DFT results

At the HSE06 level, a (111)-oriented surface of TiSnO$_{3}$ (space group P2$_{1}$/m, #11) (terminated by Sn (out of SnO), with O, O, O (out of SnO) and Ti beneath, from the bulk band edges) shows an E$_{vac}$ − E$_{CBM}$ of 2.49 eV. At the HSE06 level, a (102)-oriented surface of AgTaF$_{6}$ (space group P4$_{2}$/mcm, #132) (F-terminated, with F and F beneath, from the bulk band edges) shows an E$_{vac}$ − E$_{CBM}$ of 3.48 eV. At the r2SCAN level, a (01$\bar{1}$5)-oriented surface of AuGaO$_{2}$ (space group R$\bar{3}$m, #166) (terminated by a half layer of Au, with O beneath, from the bulk band edges) shows an E$_{vac}$ − E$_{CBM}$ of 4.93 eV. According to r2SCAN, a (101)-oriented surface of RhSi$_{3}$P$_{3}$ (space group P2$_{1}$, #4) (Si-terminated, with 2 P beneath, from the bulk band edges) has an E$_{vac}$ − E$_{CBM}$ of 4.09 eV. At the r²SCAN+rVV10 level, the (101) surface of Ba2SrAs4 (space group Fdd2) (ending in As over As and 2 Ba, from the bulk band edges) shows an E$_{vac}$ − E$_{CBM}$ of 2.66 eV. At the HSE06 level, a (101)-oriented surface of CuRhSiS$_{4}$ (space group Imma, #74) (terminated by a half layer of Si, with Cu beneath, from the bulk band edges) shows an E$_{vac}$ − E$_{CBM}$ of 4.15 eV. According to HSE06, a (100) slab of Ba1 Ca1 Cu1 O3 (space group C2/m) (BaCaO₂-terminated, with Cu₂O₂ beneath, from the bulk band edges) has an E$_{vac}$ − E$_{CBM}$ of 0.98 eV. At the HSE06 level, the (010) surface of Sr2VN3 (space group C2/c) (ending in 2 Sr over 2 N, from the bulk band edges) shows an E$_{vac}$ − E$_{CBM}$ of 0.18 eV. At the r2SCAN level, a (010)-oriented surface of TiSnO$_{4}$ (space group Cm, #8) (O-terminated, with TiSnO$_{2}$ beneath, from the bulk band edges) shows an E$_{vac}$ − E$_{CBM}$ of 5.46 eV. At the r²SCAN+rVV10 level, a (010)-oriented surface of Cs$_{3}$SbS$_{4}$·H$_{2}$O (space group P2$_{1}$/c, #14) (terminated by a half layer of S, with Cs, Cs, H, Cs, HO, 3 S, Sb, Sb, 3 S, HO, Cs, H, Cs, Cs and 2 S beneath, from the bulk band edges) shows an E$_{vac}$ − E$_{CBM}$ of 2.55 eV. At the HSE06 level, a (010)-oriented surface of Sr$_{2}$Al$_{6}$O$_{11}$ (space group Pnnm, #58) (SrO$_{2}$-terminated, with Sr beneath, from the bulk band edges) shows an E$_{vac}$ − E$_{CBM}$ of -0.45 eV. At the HSE06 level, a (10$\bar{1}$2)-oriented surface of CaAl2Si2-type BaCd$_{2}$As$_{2}$ (space group P$\bar{3}$m1, #164) (terminated by a half layer of Ba, with Cd beneath, from the bulk band edges) shows an E$_{vac}$ − E$_{CBM}$ of 2.46 eV. At the r2SCAN level, a (101)-oriented surface of BaCuSF (space group P4/nmm, #129) (S-terminated, with CuF beneath, from the bulk band edges) shows an E$_{vac}$ − E$_{CBM}$ of 1.90 eV. At the HSE06 level, a (010)-oriented surface of gamma-CoV$_{2}$O$_{6}$ (terminated by 3 O, with V beneath, from the bulk band edges) shows an E$_{vac}$ − E$_{CBM}$ of 5.27 eV. According to r²SCAN+rVV10, a (210)-oriented surface of Cd$_{3}$BeTe$_{4}$ (space group P$\bar{4}$3m, #215) (terminated by a half layer of Cd, with Te, Cd (out of CdBe) and Te beneath, from the bulk band edges) has an E$_{vac}$ − E$_{CBM}$ of 3.43 eV. At the HSE06 level, a (001)-oriented surface of KSbS$_{2}$ (space group C2/c, #15) (S-terminated, with KSb beneath, from the bulk band edges) shows an E$_{vac}$ − E$_{CBM}$ of 2.89 eV. At the HSE06 level, the (010) surface of K2Ca(SO4)2·H2O (space group P21/m) (ending in K over 2 O, from the bulk band edges) shows an E$_{vac}$ − E$_{CBM}$ of -0.76 eV. According to HSE06, the (110) surface of PtGaTaO6 (space group P42nm) (ending in 3 O over Pt2Ga2Ta2O6, from the bulk band edges) has an E$_{vac}$ − E$_{CBM}$ of 5.66 eV. According to r2SCAN, a (103)-oriented surface of Sr$_{3}$Lu$_{2}$O$_{6}$ (space group I4/mmm, #139) (Sr-terminated, with 2 O beneath, from the bulk band edges) has an E$_{vac}$ − E$_{CBM}$ of 0.12 eV. At the r2SCAN level, a (10$\bar{1}$0)-oriented surface of stillwellite-type LaGeBO$_{5}$ (space group P3$_{1}$, #144) (O-terminated, with O, LaGe and O beneath, from the bulk band edges) shows an E$_{vac}$ − E$_{CBM}$ of 2.72 eV. At the HSE06 level, a (110)-oriented surface of K$_{2}$Be(SeO$_{4}$)$_{2}$·2H$_{2}$O (space group P2$_{1}$/c, #14) (terminated by OH (out of O$_{3}$H$_{3}$), with H (out of SeH), O (out of O$_{2}$H), OH (out of O$_{2}$H), Se (out of SeH), O$_{2}$H$_{2}$ (out of O$_{3}$H$_{3}$) and 2 O beneath, from the bulk band edges) shows an E$_{vac}$ − E$_{CBM}$ of 2.50 eV. Experimentally, WO3 (P21/c) has an electron affinity of 6.4 eV. At the r2SCAN level, a (10$\bar{1}$1)-oriented surface of WO$_{3}$ (space group R$\bar{3}$c, #167) (terminated by a half layer of O, with O and W beneath, from the bulk band edges) shows an E$_{vac}$ − E$_{CBM}$ of 7.87 eV. According to HSE06, a (110)-oriented surface of Ca$_{2}$Nb$_{2}$O$_{7}$ (space group Cmc2$_{1}$, #36) (O-terminated, with Nb and O beneath, from the bulk band edges) has an E$_{vac}$ − E$_{CBM}$ of 2.88 eV. According to r²SCAN+U, a (010)-oriented surface of Co$_{2}$(TeO$_{3}$)F$_{2}$ (space group Pnma, #62) (terminated by a half layer of TeO, with O beneath, from the bulk band edges) has an E$_{vac}$ − E$_{CBM}$ of 2.27 eV.